Computed values

| Crystal | System | Functional | Remark | Result |
|---|---|---|---|---|
| slab of AlN(0001) with H2O on one quarter of the topmost Al atoms and OH on all the others | etch step *Al + *OH + HF(g) + NH3(g) → *Al-F + H2O(g) + NH3(g) (HF turning OH into H2O, with NH3 as the proton's relay), 1.00 nm² cell | transition-state theory on HSE06-D3(BJ)//r2SCAN+rVV10 | not checked against measurements; a barrierless path may exist; a higher saddle may lie on the way; other bonds change too; the polar slab has an unscreened field; the products lie above the transition state; the saddle covers only a later part of the step; the surface is metastable, as it has a lower form | log₁₀[k(25 °C)/s⁻¹] for crossing the barrier from the path's starting point 0.9; log₁₀[k(250 °C)/s⁻¹] for crossing the barrier from the path's starting point 6.3; log₁₀[k(600 °C)/s⁻¹] for crossing the barrier from the path's starting point 9.1 |
| silicon (001) with a three-layer germanium overlayer and a clean (2×1) surface | reaction SiH2Cl2(g) → SiHCl2* + H* (dissociative adsorption) at the two atoms of one dimer (bare Ge and bare Ge), 2.36 nm² cell | transition-state theory on rev-vdW-DF2//r2SCAN+rVV10 | r2SCAN+rVV10 missed its lab check on barriers | log₁₀ of the first-order rate constant for reaction from the adsorbed state, in s⁻¹, at 800 °C 8.8; log₁₀ of the first-order rate constant for reaction from the adsorbed state, in s⁻¹, at 1000 °C 9.3 |
| clean InP (110) | reaction Zn (adatom) + In (top layer) → Zn (top layer) + In (adatom) (an adatom's exchange into the top layer), 1.47 nm² cell | transition-state theory on RPBE//r2SCAN+rVV10 | not checked against measurements | log10 of the rate constant in s⁻¹ at 400 °C 4.6; log10 of the rate constant in s⁻¹ at 550 °C 6.1; log10 of the rate constant in s⁻¹ at 700 °C 7.2 |
| otherwise clean Ge(001)-2×1 in which the first atom's dimer partner is one C atom | reaction Cl* + H* → HCl(g) (recombinative desorption) at neighbouring atoms of two dimers in one row (Ge-Cl and Ge-H), 2.56 nm² cell | transition-state theory on RPBE//r2SCAN+rVV10 | r2SCAN+rVV10 missed its lab check on barriers | log10 of the rate constant in s⁻¹ at 300 °C 0.9; log10 of the rate constant in s⁻¹ at 400 °C 2.7; log10 of the rate constant in s⁻¹ at 500 °C 4.1 |
| α-cristobalite SiO2(101) with 4.9 single silanols per nm² | reaction O-H* + VOCl3 → O-VOCl2* + HCl (first ligand exchange), 1.63 nm² cell | transition-state theory on r2SCAN+rVV10 | this method missed its lab check on barriers | log₁₀ of the first-order rate constant for reaction from the adsorbed state, in s⁻¹, at 300 °C 7.6; log₁₀ of the first-order rate constant for reaction from the adsorbed state, in s⁻¹, at 400 °C 8.2 |
| hydroxylated monoclinic HfO2(-111) surface with terminal and bridging OH densities of 2.3 and 2.3 nm⁻², respectively | reaction O-Hf(NMe2)3* → O-Hf(NMe2)(NMeCH2)* + HNMe2 (hydrogen transfer between ligands; following O-H* + Hf(NMe2)4 → O-Hf(NMe2)3* + HNMe2; the grafted Hf is bonded to two O of the surface), 1.31 nm² cell | transition-state theory on RPBE//r2SCAN+rVV10 | not checked against measurements; the products lie above the transition state | log10 of the rate constant in s⁻¹ at 100 °C -6.8; log10 of the rate constant in s⁻¹ at 200 °C -2.7; log10 of the rate constant in s⁻¹ at 300 °C 0.0; log10 of the rate constant in s⁻¹ at 400 °C 1.9 |
| otherwise H-covered Si(001)-(2×1) with SB steps (rebonded) | reaction SiH3* + H* → SiH2* + H2(g) (elimination from an adsorbed fragment; the group's H leaves with the other site's H) at two neighbouring rebonded atoms at a step's foot (Si-SiH3 and Si-H), 4.73 nm² cell | transition-state theory on HSE06-D3(BJ)//r2SCAN+rVV10 with a CCSD(T) cluster correction | not checked against measurements | log10 of the rate constant in s⁻¹ at 400 °C -12.1; log10 of the rate constant in s⁻¹ at 600 °C -6.4; log10 of the rate constant in s⁻¹ at 800 °C -2.9; log10 of the rate constant in s⁻¹ at 1000 °C -0.4 |
| β-phase Si3N4(10-10) at coverages of 4.5 NH2 nm⁻² and 4.5 NH nm⁻² | reaction NH2* + aniline → NHPh* + NH3 (surface group's replacement), 1.32 nm² cell | transition-state theory on r2SCAN+rVV10 | not checked against measurements | log10 of the first-order rate constant in s⁻¹ for barrier crossing from the adsorbed state at 100 °C -10.4; log10 of the first-order rate constant in s⁻¹ for barrier crossing from the adsorbed state at 200 °C -5.4; log10 of the first-order rate constant in s⁻¹ for barrier crossing from the adsorbed state at 300 °C -2.2; log10 of the first-order rate constant in s⁻¹ for barrier crossing from the adsorbed state at 400 °C 0.1 |
| otherwise clean 2×1-reconstructed Ge(001) under an in-plane strain of +1.5% | reaction SiH2* → SiH* + H* (decomposition of an adsorbed fragment; the group's H moves to a surface Ge atom that is two bonds from its site) bridging the two atoms of one dimer (Ge and Ge), 2.64 nm² cell | transition-state theory on RPBE//r2SCAN+rVV10 | r2SCAN+rVV10 missed its lab check on barriers | log10 of the rate constant in s⁻¹ at 300 °C 2.4; log10 of the rate constant in s⁻¹ at 400 °C 4.0; log10 of the rate constant in s⁻¹ at 500 °C 5.2 |
| unpassivated Mo(110) surface | reaction W(CO)6 → W(CO)5* + CO* (dissociative adsorption), 1.12 nm² cell | transition-state theory on rev-vdW-DF2//r2SCAN+rVV10 | r2SCAN+rVV10 missed its lab check on barriers | log₁₀ of the first-order rate constant for reaction from the adsorbed state, in s⁻¹, at 100 °C 10.2; log₁₀ of the first-order rate constant for reaction from the adsorbed state, in s⁻¹, at 200 °C 10.6; log₁₀ of the first-order rate constant for reaction from the adsorbed state, in s⁻¹, at 300 °C 11.0; log₁₀ of the first-order rate constant for reaction from the adsorbed state, in s⁻¹, at 400 °C 11.2 |
| H-covered silicon (001) surface with 2×1 periodicity, apart from the reaction site, containing one subsurface Ga atom just under the reaction site | reaction Ge2H6(g) → GeH3* + GeH3* (dissociative adsorption) at the two atoms of one dimer (bare Si and bare Si), 2.36 nm² cell | transition-state theory on rev-vdW-DF2//r2SCAN+rVV10 | r2SCAN+rVV10 missed its lab check on barriers | log₁₀ of the first-order rate constant for reaction from the adsorbed state, in s⁻¹, at 800 °C 11.0; log₁₀ of the first-order rate constant for reaction from the adsorbed state, in s⁻¹, at 1000 °C 11.2 |
| α-Al2O3(0001), hydroxylated, 15.3 bridging OH groups/nm² | reaction O-AlMeCl* + H2O → O-AlCl(OH)* + CH4 (co-reactant's ligand exchange; following O-H* + AlMe2Cl → O-AlMeCl* + CH4; the grafted Al is bonded to one O and two OH of the surface), 1.37 nm² cell | transition-state theory on rev-vdW-DF2//r2SCAN+rVV10 | r2SCAN+rVV10 missed its lab check on barriers | log₁₀ of the first-order rate constant for reaction from the adsorbed state, in s⁻¹, at 300 °C 6.8; log₁₀ of the first-order rate constant for reaction from the adsorbed state, in s⁻¹, at 400 °C 7.5 |
| clean InAs(110) | reaction Te (adatom) + As (top layer) → Te (top layer) + As (adatom) (an adatom's exchange into the top layer), 1.57 nm² cell | transition-state theory on rev-vdW-DF2//r2SCAN+rVV10 | not checked against measurements; a lower path may exist | log10 of the rate constant in s⁻¹ at 400 °C 4.6; log10 of the rate constant in s⁻¹ at 550 °C 6.0; log10 of the rate constant in s⁻¹ at 700 °C 7.0 |
| Au(111) with 0.9 F/nm² on the terrace | etch step *Au + *F → AuF(g) (the Au is an adatom, and takes F from the terrace), 1.16 nm² cell | transition-state theory on r2SCAN+rVV10 | not checked against measurements; a higher saddle may lie on the way; the products lie above the transition state | log10 of the rate constant for crossing the barrier (in s⁻¹) at 25 °C 11.6; log10 of the rate constant for crossing the barrier (in s⁻¹) at 250 °C 12.0; log10 of the rate constant for crossing the barrier (in s⁻¹) at 600 °C 12.3 |
| bare wz-ZnO(10-10) | ligand transfer O* + COF2 → O-COF* + F*, which hands F to a top Zn atom (originally bonded to 3 O), 1.34 nm² cell | transition-state theory on ωB97M-V//r2SCAN+rVV10 | not checked against measurements | log10 of the first-order rate constant in s⁻¹ for reaction of the adsorbed reactant at 150 °C 10.4; log10 of the first-order rate constant in s⁻¹ for reaction of the adsorbed reactant at 250 °C 10.8; log10 of the first-order rate constant in s⁻¹ for reaction of the adsorbed reactant at 350 °C 11.1 |
| bare amorphous InGaZnO4 | reaction AlMe2* → AlMe* + Me* (further dissociation; following AlMe3 → AlMe2* + Me*; the grafted Al is bonded to two O of the surface), 1.16 nm² cell | transition-state theory on HSE06-D3(BJ)//r2SCAN+rVV10 | not checked against measurements; one patch of a glass that a learned potential made | log10 of the rate constant in s⁻¹ at 100 °C 8.2; log10 of the rate constant in s⁻¹ at 200 °C 9.1; log10 of the rate constant in s⁻¹ at 300 °C 9.8; log10 of the rate constant in s⁻¹ at 400 °C 10.2 |
| Nb(110) with 4.9 Cl/nm² on the terrace | etch step *NbCl3 + *Cl → NbCl4(g) (the Nb is an adatom, and takes Cl from the terrace), 1.23 nm² cell | transition-state theory on rev-vdW-DF2//r2SCAN+rVV10 | not checked against measurements; the products lie above the transition state | log10 of the rate constant for crossing the barrier (in s⁻¹) at 25 °C -0.3; log10 of the rate constant for crossing the barrier (in s⁻¹) at 250 °C 5.5; log10 of the rate constant for crossing the barrier (in s⁻¹) at 600 °C 8.5 |
| otherwise clean Si(001)-2×1, with one As atom in the nearest like top site that isn't bonded to the site | reaction H* + H* → H2(g) (recombinative desorption) at the two atoms of one dimer (Si-H and Si-H), 2.36 nm² cell | transition-state theory on HSE06-D3(BJ)//r2SCAN+rVV10 | r2SCAN+rVV10 missed its lab check on barriers | log10 of the rate constant in s⁻¹ at 400 °C -5.0; log10 of the rate constant in s⁻¹ at 600 °C -0.8; log10 of the rate constant in s⁻¹ at 800 °C 1.9; log10 of the rate constant in s⁻¹ at 1000 °C 3.7 |
| β-Ga2O3(010) without adsorbates | reaction HfCl4 → HfCl3* + Cl* (dissociative adsorption), 1.37 nm² cell | transition-state theory on rev-vdW-DF2//r2SCAN+rVV10 | r2SCAN+rVV10 missed its lab check on barriers | log₁₀ of the first-order rate constant for reaction from the adsorbed state, in s⁻¹, at 100 °C 10.0; log₁₀ of the first-order rate constant for reaction from the adsorbed state, in s⁻¹, at 200 °C 10.5; log₁₀ of the first-order rate constant for reaction from the adsorbed state, in s⁻¹, at 300 °C 10.8; log₁₀ of the first-order rate constant for reaction from the adsorbed state, in s⁻¹, at 400 °C 11.1 |
| H-terminated Si(001)-(2×1) with one subsurface Sb atom directly below the reaction site | reaction H* + H* → H2(g) (recombinative desorption) at the two atoms of one dimer (Si-H and Si-H), 2.36 nm² cell | transition-state theory on r2SCAN+rVV10 | this method missed its lab check on barriers; its electronic state is in doubt | log10 of the rate constant in s⁻¹ at 400 °C -2.2; log10 of the rate constant in s⁻¹ at 600 °C 1.5; log10 of the rate constant in s⁻¹ at 800 °C 3.8; log10 of the rate constant in s⁻¹ at 1000 °C 5.4 |
| clean GaP (110) | reaction Be (adatom) + Ga (top layer) → Be (top layer) + Ga (adatom) (an adatom's exchange into the top layer), 1.25 nm² cell | transition-state theory on ωB97M-V//r2SCAN+rVV10 | not checked against measurements | base-10 logarithm of the rate constant (s⁻¹) at 400 °C, with an intermediate as the initial state 8.8; base-10 logarithm of the rate constant (s⁻¹) at 550 °C, with an intermediate as the initial state 9.6; base-10 logarithm of the rate constant (s⁻¹) at 700 °C, with an intermediate as the initial state 10.1 |
| clean bixbyite In2O3(111) | ligand transfer O* + SF4 → O-SF3* + F*, which hands F to a top In atom (originally bonded to 5 O), 1.78 nm² cell | transition-state theory on rev-vdW-DF2//r2SCAN+rVV10 | not checked against measurements; a lower path may exist; the ligand ends on another atom | log10 of the first-order rate constant in s⁻¹ for reaction of the adsorbed reactant at 150 °C 10.5; log10 of the first-order rate constant in s⁻¹ for reaction of the adsorbed reactant at 250 °C 10.9; log10 of the first-order rate constant in s⁻¹ for reaction of the adsorbed reactant at 350 °C 11.1 |
| H-covered silicon (001) surface with 2×1 periodicity, apart from the reaction site, containing one subsurface P atom just under the reaction site | reaction Ge2H6(g) → GeH3* + GeH3* (dissociative adsorption) at the two atoms of one dimer (bare Si and bare Si), 2.36 nm² cell | transition-state theory on rev-vdW-DF2//r2SCAN+rVV10 | r2SCAN+rVV10 missed its lab check on barriers; a lower path may exist | log₁₀ of the first-order rate constant for reaction from the adsorbed state, in s⁻¹, at 800 °C 10.3; log₁₀ of the first-order rate constant for reaction from the adsorbed state, in s⁻¹, at 1000 °C 10.7 |
| otherwise bare GaN(10-10) | reaction C2H5* → H* + C2H4(g) (β-hydride elimination; the group's β H atom goes to a surface Ga atom that is two bonds from its site) at two bonded surface atoms (Ga-C2H5 and N-H), 1.32 nm² cell | transition-state theory on ωB97M-V//r2SCAN+rVV10 | not checked against measurements; the products lie above the transition state | log10 of the rate constant in s⁻¹ at 700 °C 5.1; log10 of the rate constant in s⁻¹ at 900 °C 6.5; log10 of the rate constant in s⁻¹ at 1100 °C 7.5 |
| H-covered 4H-SiC(11-20) | reaction H* + H* → H2(g) (recombinative desorption) at two bonded surface atoms (Si-H and C-H), 1.07 nm² cell | transition-state theory on HSE06-D3(BJ)//r2SCAN+rVV10 | r2SCAN+rVV10 missed its lab check on barriers | log10 of the rate constant in s⁻¹ at 1100 °C 1.1; log10 of the rate constant in s⁻¹ at 1350 °C 3.1; log10 of the rate constant in s⁻¹ at 1600 °C 4.5 |
| unpassivated Rh(111) surface | reaction Cu(acac)2 → Cu(acac)* + acac* (dissociative adsorption), 0.99 nm² cell | transition-state theory on rev-vdW-DF2//r2SCAN+rVV10 | r2SCAN+rVV10 missed its lab check on barriers; a higher saddle may lie on the way; crowded by its periodic images; its electronic state is in doubt; r2SCAN+rVV10's magnetism here may be an artefact; the saddle covers only a later part of the step | log10 of the rate coefficient in s⁻¹ for crossing the barrier from the path's starting point at 100 °C 6.4; log10 of the rate coefficient in s⁻¹ for crossing the barrier from the path's starting point at 200 °C 7.8; log10 of the rate coefficient in s⁻¹ for crossing the barrier from the path's starting point at 300 °C 8.6; log10 of the rate coefficient in s⁻¹ for crossing the barrier from the path's starting point at 400 °C 9.3 |
| clean InP (110) | reaction Mg (adatom) + In (top layer) → Mg (top layer) + In (adatom) (an adatom's exchange into the top layer), 1.47 nm² cell | transition-state theory on rev-vdW-DF2//r2SCAN+rVV10 | not checked against measurements; its electronic state is in doubt | log10 of the rate constant in s⁻¹ at 400 °C 7.6; log10 of the rate constant in s⁻¹ at 550 °C 8.6; log10 of the rate constant in s⁻¹ at 700 °C 9.3 |
| bare InP(001)(2×4) mixed-dimer surface | reaction AsH2C(CH3)3(g) → AsHC(CH3)3* + H* (dissociative adsorption; AsHC(CH3)3 goes to the In atom and H to the P atom) at the two atoms of one dimer (bare In and bare P), 2.77 nm² cell | transition-state theory on r2SCAN+rVV10 | this method missed its lab check on barriers | log₁₀ of the first-order rate constant for reaction from the adsorbed state, in s⁻¹, at 400 °C 5.7; log₁₀ of the first-order rate constant for reaction from the adsorbed state, in s⁻¹, at 550 °C 7.0; log₁₀ of the first-order rate constant for reaction from the adsorbed state, in s⁻¹, at 700 °C 7.9 |
| sixfold-coordinated site on GaF3(01-12) | ligand transfer F* + AlCl(CH3)2 → Cl* + AlF(CH3)2, which hands Cl to a top Ga atom (originally bonded to 6 F), 2.01 nm² cell | transition-state theory on rev-vdW-DF2//r2SCAN+rVV10 | r2SCAN+rVV10 missed its lab check on barriers; a higher saddle may lie on the way; a lower path may exist; the products lie above the transition state | log10 of the barrier-crossing rate constant in s⁻¹ from the initial state, 150 °C 1.9; log10 of the barrier-crossing rate constant in s⁻¹ from the initial state, 250 °C 3.9; log10 of the barrier-crossing rate constant in s⁻¹ from the initial state, 350 °C 5.3 |